Simulation summary

| Crystal | Space group | Case | experiment | Method | Result |
|---|---|---|---|---|---|
| Na7NbSiSe8 | P21 | - | - | r2SCAN meta-GGA | crystallographic density D$_x$ 3.43 g/cm^3; energy above the convex hull of competing phases 4 meV per atom; cohesive energy E$_c$ 3.43 eV per atom |
| Cu$_2$CoMnS$_4$ | I$\bar{4}$2m, no. 121 | - | - | r2SCAN meta-GGA | crystallographic density D$_x$ 4.26 g/cm^3; energy above the convex hull of competing phases 48 meV per atom; cohesive energy E$_c$ 3.99 eV per atom; density of states at the Fermi level 0.47 per eV per atom |
| BiAsO$_3$ | P2$_1$/m, no. 11 | - | - | r2SCAN meta-GGA | crystallographic density D$_x$ 7.59 g/cm^3; energy above the convex hull of competing phases 44 meV per atom; cohesive energy E$_c$ 4.03 eV per atom |
| Ba$_2$AcTaO$_6$ | C2/m, no. 12 | - | - | r2SCAN meta-GGA | crystallographic density D$_x$ 7.71 g/cm^3; cohesive energy E$_c$ 6.59 eV per atom |
| NaLi$_2$Zn$_3$P$_3$ | P3m1, no. 156 | no spin | - | r2SCAN+rVV10 | crystallographic density D$_x$ 3.63 g/cm^3; cohesive energy E$_c$ 2.66 eV per atom |
| Cs2CoMnO4 | I-4 | - | - | r2SCAN meta-GGA | crystallographic density D$_x$ 5.08 g/cm^3; energy above the convex hull of competing phases 54 meV per atom; cohesive energy E$_c$ 4.26 eV per atom |
| IO$_2$ | P2$_1$/c, no. 14 | - | density = 4.97 g/cm³ | r2SCAN+rVV10 | crystallographic density D$_x$ 5.56 g/cm^3; energy above the convex hull of competing phases 12 meV per atom; cohesive energy E$_c$ 2.64 eV per atom |
| Be$_2$B$_2$O$_5$ | C2/c, no. 15 | - | - | DFT (PBE) | crystallographic density D$_x$ 2.21 g/cm^3; energy above the convex hull of competing phases 19 meV per atom; cohesive energy E$_c$ 6.47 eV per atom |
| BaCaThO$_4$ | Pmc2$_1$, no. 26 | - | - | r2SCAN meta-GGA | crystallographic density D$_x$ 6.54 g/cm^3; cohesive energy E$_c$ 6.49 eV per atom |
| Pd$_2$TlSb | P$\bar{6}$m2, no. 187 | - | - | DFT-LDA | crystallographic density D$_x$ 11.31 g/cm^3; density of states at the Fermi level 0.52 per eV per atom |
| AuTeI$_3$ | C2/m, no. 12 | - | - | r2SCAN+rVV10 | crystallographic density D$_x$ 6.13 g/cm^3; energy above the convex hull of competing phases 120 meV per atom; cohesive energy E$_c$ 2.13 eV per atom |
| Mn$_2$Ni$_2$BiAs | I$\bar{4}$2d, no. 122 | - | - | r2SCAN meta-GGA | crystallographic density D$_x$ 8.52 g/cm^3; energy above the convex hull of competing phases 79 meV per atom; cohesive energy E$_c$ 3.71 eV per atom; density of states at the Fermi level 0.32 per eV per atom |